DFT results

Crystal  Space group  Functional  Result
V3MoRu  C2/m  r²SCAN  position of the reflectivity dip 540 nm; reflectance at the local minimum of the reflection spectrum 60 %
V3Rh3Ir2  No. 71  r²SCAN  (ρλ)_max (worst transport axis) 17.8 ×10⁻¹⁶ Ω m²; spin polarization of the current 3 %